First-principles data

When Al2GaLa (space group No. 38) is calculated with r2SCAN, the bare intraband plasma frequency ħω_p is 3.53 eV, the minimum principal-axis bare plasma energy ħω_p,min is 2.60 eV, the lowest bulk plasmon energy is 13.38 eV, the localised surface plasmon Q factor (−ε_1/ε_2) for 633 nm light is 0.27, the solar absorptivity of the opaque material is 38 % and the VLT (10 nm film) is 18 %. We ran r2SCAN on AuPdHf (space group No. 129) and found that its bare intraband plasma frequency ħω_p is 4.19 eV, its minimum principal-axis bare plasma energy ħω_p,min is 3.69 eV, its lowest bulk plasmon energy is 11.39 eV, its solar absorptivity of the opaque material is 55 %, its VLT (10 nm film) is 30 % and its energy width ΔE of the hyperbolic window is 0.00 eV. We ran r2SCAN on LaRuPO (space group P4/nmm) and found that its bare intraband plasma frequency ħω_p is 2.68 eV, its minimum principal-axis bare plasma energy ħω_p,min is 0.59 eV, its lowest bulk plasmon energy is 0.78 eV, its threshold photon energy ħω_ib for interband absorption is 0.77 eV, its width of the transparent window on the high-energy side of the plasmon is 0.00 eV and its solar absorptivity of the opaque material is 62 %. We ran r2SCAN on VTi2B2 (space group No. 71) and found that its bare intraband plasma frequency ħω_p is 3.45 eV, its minimum principal-axis bare plasma energy ħω_p,min is 2.46 eV, its lowest bulk plasmon energy is 10.70 eV, its solar absorptivity of the opaque material is 44 %, its VLT (10 nm film) is 23 % and its energy width ΔE of the hyperbolic window is 0.00 eV. We ran r2SCAN on YCuIn (space group P63/mmc) and found that its bare intraband plasma frequency ħω_p is 4.99 eV, its minimum principal-axis bare plasma energy ħω_p,min is 4.07 eV, its lowest bulk plasmon energy is 12.52 eV, its localised surface plasmon Q factor (−ε_1/ε_2) for 633 nm light is 0.55, its solar absorptivity of the opaque material is 43 % and its VLT (10 nm film) is 47 %. We ran r2SCAN on CoSn2 (space group C2/m) and found that its bare intraband plasma frequency ħω_p is 3.83 eV, its minimum principal-axis bare plasma energy ħω_p,min is 2.93 eV, its lowest bulk plasmon energy is 14.58 eV, its solar absorptivity of the opaque material is 43 %, its VLT (10 nm film) is 22 % and its energy width ΔE of the hyperbolic window is 0.00 eV. We ran r2SCAN on Pd2Ir3La2B4 (space group No. 69) and found that its bare intraband plasma frequency ħω_p is 3.13 eV, its minimum principal-axis bare plasma energy ħω_p,min is 2.55 eV, its lowest bulk plasmon energy is 13.12 eV, its solar absorptivity of the opaque material is 50 %, its VLT (10 nm film) is 34 % and its energy width ΔE of the hyperbolic window is 0.00 eV. When Pt4Ir (space group No. 166) is calculated with r2SCAN, the bare intraband plasma frequency ħω_p is 7.06 eV, the minimum principal-axis bare plasma energy ħω_p,min is 5.99 eV, the localised surface plasmon Q factor (−ε_1/ε_2) for 633 nm light is 1.1, the solar absorptivity of the opaque material is 18 %, the VLT (10 nm film) is 15 % and the energy width ΔE of the hyperbolic window is 0.00 eV. When AlCuPt3 (space group No. 63) is calculated with r2SCAN, the bare intraband plasma frequency ħω_p is 5.97 eV, the minimum principal-axis bare plasma energy ħω_p,min is 5.44 eV, the lowest bulk plasmon energy is 17.14 eV, the localised surface plasmon Q factor (−ε_1/ε_2) for 633 nm light is 0.49, the solar absorptivity of the opaque material is 33 % and the VLT (10 nm film) is 27 %. We ran r2SCAN on Ga2Rh2Mg (space group No. 127) and found that its bare intraband plasma frequency ħω_p is 5.09 eV, its minimum principal-axis bare plasma energy ħω_p,min is 4.59 eV, its lowest bulk plasmon energy is 16.34 eV, its localised surface plasmon Q factor (−ε_1/ε_2) for 633 nm light is 0.24, its solar absorptivity of the opaque material is 43 % and its VLT (10 nm film) is 34 %. When AlGa8Ag2 (space group No. 12) is calculated with r2SCAN, the bare intraband plasma frequency ħω_p is 5.41 eV, the minimum principal-axis bare plasma energy ħω_p,min is 4.73 eV, the lowest bulk plasmon energy is 13.30 eV, the localised surface plasmon Q factor (−ε_1/ε_2) for 633 nm light is 0.50, the solar absorptivity of the opaque material is 26 % and the VLT (10 nm film) is 11 %. When In5Ga2 (space group P-1) is calculated with r2SCAN, the bare intraband plasma frequency ħω_p is 7.23 eV, the minimum principal-axis bare plasma energy ħω_p,min is 6.50 eV, the lowest bulk plasmon energy is 11.55 eV, the localised surface plasmon Q factor (−ε_1/ε_2) for 633 nm light is 1.7, the solar absorptivity of the opaque material is 15 % and the VLT (10 nm film) is 14 %. When Pd17Ba2 (space group No. 166) is calculated with r2SCAN, the bare intraband plasma frequency ħω_p is 2.43 eV, the minimum principal-axis bare plasma energy ħω_p,min is 2.31 eV, the lowest bulk plasmon energy is 7.67 eV, the localised surface plasmon Q factor (−ε_1/ε_2) for 633 nm light is 0.44, the solar absorptivity of the opaque material is 37 % and the VLT (10 nm film) is 28 %. We ran r2SCAN on NiPd3Te2 (space group Ibam) and found that its bare intraband plasma frequency ħω_p is 4.46 eV, its minimum principal-axis bare plasma energy ħω_p,min is 3.44 eV, its lowest bulk plasmon energy is 14.26 eV, its localised surface plasmon Q factor (−ε_1/ε_2) for 633 nm light is 0.38, its solar absorptivity of the opaque material is 41 % and its VLT (10 nm film) is 41 %. When L10 MnIr (space group P4/mmm) is calculated with r2SCAN, the bare intraband plasma frequency ħω_p is 5.15 eV, the minimum principal-axis bare plasma energy ħω_p,min is 4.20 eV, the solar absorptivity of the opaque material is 38 %, the VLT (10 nm film) is 8 %, the energy width ΔE of the hyperbolic window is 0.00 eV and the ⟨ε_2^inter⟩ (800–2500 nm) is 26. When PdBiSb (space group Pmn21) is calculated with r2SCAN+rVV10, the bare intraband plasma frequency ħω_p is 5.09 eV, the minimum principal-axis bare plasma energy ħω_p,min is 4.70 eV, the lowest bulk plasmon energy is 15.82 eV, the localised surface plasmon Q factor (−ε_1/ε_2) for 633 nm light is 0.20, the solar absorptivity of the opaque material is 35 % and the VLT (10 nm film) is 15 %.